- amorphous Si₄₀C₄₄H₆₀ (SiC:H, [H] = 42 at.%), reaction Si-H + H2O → Si-OH + H2 of one molecule with one Si-H bond, at one 1.49 Å bond picked for a low product, with the attacked Si bonded to 1 H and 3 C, and the leaving H to 1 Si: transition-state theory on r2SCAN+rVV10 (remark: not checked against measurements; the glass is a bond-switching model; may be several orders of magnitude too high; no tunnelling or back reaction) log₁₀ k (k in s⁻¹, from the reactant complex, 25 °C) -18.6, log10(r/s⁻¹) for the per-bond rate r at 25 °C and an equilibrium gas pressure of 1 bar -19.3
- wet-chemical oxidation of the Ge-Ge bond in a Ge(OH)₃-GeH₃ cluster representing germanium by aqueous HO₂⁻, 3 further explicit waters, etchant at 1 mol/L, multistep oxidation: ωB97M-V/C-PCM//B3LYP-D4 (remark: this method missed its lab check) free energy of the pre-reaction complex with respect to the isolated reactants at 25 °C -6.1 kJ/mol, free energy of the Ge–O bond-forming transition state TS1 relative to the isolated reactants at 25 °C 16.3 kJ/mol, ΔG(INT) vs. separated reactants (adduct, 25 °C) -9.4 kJ/mol, relative free energy of the product complex (PC) at 25 °C, with the sum of the isolated reactants set to zero -374.8 kJ/mol